DFT results

Heusler MnNi2Ge (Fm-3m), at 10 GPa
functional: LDA
volume: 11 Å³ per atom

PbCdF4 (#166)
functional: PBE
calculated band gap: 3.2 eV

ruthenium
functional: PBEsol
lattice constant a: 2.692 Å
lattice constant c: 4.245 Å
density: 12.60 g/cm³
mean distance to the nearest neighbour: 2.631 Å
shortest distance from Ru to its first shell of neighbours: 2.631 Å
longest distance from Ru to its first shell of neighbours: 2.692 Å
observed: a = 2.705, c = 4.281 Å (hcp (A3), 293 K), density = 12.2 g/cm³ (hcp, 293 K)

NbSnS2Se2 (#187), under 6 GPa pressure
functional: LDA
density of states at the Fermi level: 0.430 states/eV per atom

Fe3Pt2Pd3Mn4 (#10)
functional: PET-OMat-S (machine-learned potential)
remark: not the ground state
bulk modulus: 108 GPa

LaAgZn (P-6m2)
functional: LDA
density of states within about 0.2 eV of the Fermi level: 0.756 states/eV per atom
mean Fermi velocity: 3.996 10⁵ m/s

ψ-Au3In2, (0001)-plane biaxial strain: +2.4%
functional: vdW-DF-cx
density of states within about 0.2 eV of the Fermi level: 0.295 states/eV per atom

ZnTeO4, sheet, on the lattice of ZnWO4
functional: HSE06@PBE
calculated smallest direct gap: 4.004 eV

NbWS4 (P-6m2), +0.5% biaxial strain in the (0001) plane
functional: GFN1-xTB (tight binding)
density of states within about 0.2 eV of the Fermi level: 0.751 states/eV per atom
energy relative to the unstrained cell: 0.600 meV/atom
mean in-plane stress, positive in tension: 0.931 GPa

Mn2Pd3Ag3 (I4mm), +1.5% uniaxial strain along [001]
functional: PBE
volume: 16 Å³ per atom

NbFeCoSi (F-43m), +3% uniaxial strain along [110]
functional: LDA
density of states within about 0.2 eV of the Fermi level: 0.422 states/eV per atom
mean Fermi velocity: 2.088 10⁵ m/s
spin polarisation near the Fermi level: 50.13 %
largest spin moment on one atom: 1.113 μB

NbSn3S8 (#187)
functional: PBE+D3(BJ)
remark: doubtful
density of states within about 0.4 eV of the Fermi level: 0.304 states/eV per atom